First-principles data

## trigonal MnZn5O6 (#156), Ga_Zn center (site 4 of 5), 20% Ga-doped
HSEsol results
net magnetic moment of the simulation cell (spin only): 5.136 Bohr magnetons
max. atomic spin moment ms: 4.526 Bohr magnetons